crystal & symmetry & theory & 4p-projected electron count per Ga site in the occupied bands & band center ε_4p − E_F of occupied Ga states [eV] \\
\hline
Sc2Zn2Ga & P4/mbm & r2SCAN & 3.2 & -2.34 \\